First-principles data

Crystal; Space group; System; Functional; Remark; Result; measured
InB2P2As; I-4m2; C substituting for P, 1 in 10; PET-OMat-S (machine-learned potential); -; substitution energy 1.33 eV; -
RuNiGe2; Pmc21; (010) surface, 12.3 Å film; DFT (PBEsol); -; "mean distance to the nearest neighbour 2.372 Å; distance between the film's outermost nuclei 11.28 Å; shortest distance between two atoms 2.338 Å"; -
Ta2ZrN3; P-62m; (10-10) surface plane, 9.2 Å film; PET-OMAD-S (machine-learned potential); -; surface energy 2.95 J/m²; -
AgAl; Pm; -; DFT (r2SCAN); -; density of states within about 0.4 eV of the Fermi level 0.294 states/eV per atom; -
HfZrSi2S2; Imma; -; DFT (PBE); doubtful; "shear modulus (Hill average) 83.65 GPa; Young's modulus (Hill average) 206.2 GPa; Poisson's ratio (Hill average) 0.233; longitudinal speed of sound in a polycrystal 6.141 km/s; transverse speed of sound in a polycrystal 3.626 km/s; elastic Debye temperature 465.5 K"; -
AlNbCSi; R3m; neutral Al-on-Si antisite, 28-atom cell; DFT (r2SCAN); -; density of states within about 0.4 eV of the Fermi level 0.270 states/eV per atom; -
CoNiGeSi; P2_1; -; DFT (PBE); doubtful: it includes the strain energy of another functional's geometry; energy of formation -0.31 eV per atom; -
monoclinic AlNbO4; C2/m; -; MACE-MPA-0 (machine-learned potential); -; "shear modulus (Hill average) 71.64 GPa; Young's modulus (Hill average) 187.2 GPa; Poisson's ratio (Hill average) 0.307; longitudinal speed of sound in a polycrystal 7.886 km/s; transverse speed of sound in a polycrystal 4.163 km/s; elastic Debye temperature 600.0 K"; -
MgCdSSe; Pmm2; -; DFT (PBEsol); -; "lattice constant a 4.163 Å; lattice constant b 4.170 Å; lattice constant c 5.826 Å; density 4.068 g/cm³; mean distance to the nearest neighbour 2.505 Å; mean distance from Se to its 4 nearest neighbours 2.587 Å"; -
In4Ga2Al2Sb3As5; Pm; -; PET-OMAD-S (machine-learned potential); -; volume 27.8 Å³ per atom; -
m-HfO2; -; V(Hf)^0, 24-atom cell; DFT (PBE); -; "mean outward shift of the defect site's first shell of neighbours 0.184 Å; largest shift of a host atom 0.320 Å"; -
WMo2; Fmmm; -; DFT (PBEsol); -; "density of states within about 0.2 eV of the Fermi level 0.570 states/eV per atom; mean Fermi velocity 7.346 10⁵ m/s"; -
galena (PbS); Fm-3m; neutral Pb vacancy, 32-atom cell, S-rich; DFT (PBE); -; defect formation energy 1.36 eV; -
GaAlAsBi; R3m; (11-20) surface plane, 6.5 Å film; DFT (PBE); doubtful; density of states within about 0.2 eV of the Fermi level 0.110 states/eV per atom; -
MgZn3O4; P-43m; Cu(Zn), 8.33% Cu; DFT (PBE); -; "lattice constant a 4.610 Å; mean distance from the doped site to its 4 nearest neighbours 2.008 Å; change in volume per atom -0.300 %"; -
Cs3BrI2; Cmmm; (100) surface plane, 6.3 Å film; PBE+D3(BJ); -; ionization potential 4.64 eV; -
CdHgSe2; P3m1; (11-20) surface plane, 4.3 Å film; PW91; -; ionization potential 5.60 eV; -
NbSiC2; P3m1; Zr(Nb) (site 1 of 2), 1 in 8; DFT (r2SCAN); -; "lattice constant a 3.235 Å; lattice constant c 10.96 Å; mean distance from the doped site to its 4 nearest neighbours 2.163 Å; change in volume per atom 1.042 %"; -
YbSi; Cmcm; (001) surface plane, 7.7 Å film; DFT (r2SCAN); -; "mean distance to the nearest neighbour 2.719 Å; distance between the film's outermost nuclei 6.204 Å; shortest distance between two atoms 2.354 Å"; -
MoWSe4; -; Cr(W) in a sheet, 12.5% Cr; hybrid DFT (HSE06); doubtful; ionization potential 5.67 eV; -
Li4GeO4; Cmcm; Al(Ge), 1 in 4; DFT (PBEsol); -; "lattice constant a 7.817 Å; lattice constant b 7.337 Å; lattice constant c 6.007 Å; mean distance from the doped site to its 4 nearest neighbours 1.775 Å; change in volume per atom -0.054 %"; -
Sc4Co7Ge6; Im-3m; neutral Ge vacancy, 34-atom cell; DFT (r2SCAN); -; density of states within about 0.4 eV of the Fermi level 0.685 states/eV per atom; -
ScBiSb2Te6; -; 2D slab; DFT (PBE); -; energy of mixing from BiSbTe3 and ScSbTe3 as such sheets 1.735 meV/atom; -
Al2NP; R3m; (11-20) surface, 10.3 Å film; DFT (r2SCAN); -; theoretical smallest direct gap 1.205 eV; -
In4PSb3; P-4m2; Sb(P)^0, 32-atom cell, from the pure elements; DFT (PBEsol); -; defect formation energy 0.02 eV; -
MnSn2; I4/mcm; Mo(Mn), 25% Mo; DFT (PBE); -; "density of states within about 0.4 eV of the Fermi level 0.673 states/eV per atom; spin polarisation near the Fermi level -9.77 %; net spin moment of the cell 6.937 μB; largest spin moment on one atom 2.744 μB"; -
SnSi11; Cm; -; GFN1-xTB (tight binding); -; "shear modulus (Hill average) 42.45 GPa; Young's modulus (Hill average) 108.4 GPa; Poisson's ratio (Hill average) 0.277; Vickers hardness (empirical estimate) 6.409 GPa"; -
BeGeAs2; R3m; (11-20) surface plane, 9.7 Å film; DFT (PBEsol); -; ionization potential 5.07 eV; -
CoB; Pnma; (001) surface plane, 7.8 Å film; DFT-LDA; -; theoretical band gap 0.00 eV; bulk CoB (Pnma): band gap 0 eV (a metal, no gap)
cubic ScMg4Na; F-43m; neutral Sc-on-Na antisite, 24-atom cell; DFT (PBEsol); -; "mean outward shift of the defect site's first shell of neighbours -0.085 Å; largest shift of a host atom 0.152 Å"; -
InGa2AlP4; Cm; (010) surface plane, 5.9 Å film; DFT (r2SCAN); -; ionization potential 5.85 eV; -
PtSeTe; P-3m1; Nb substituting for Pt (next to 6 Te), 1 in 8; DFT-LDA; -; density of states within about 0.4 eV of the Fermi level 0.270 states/eV per atom; -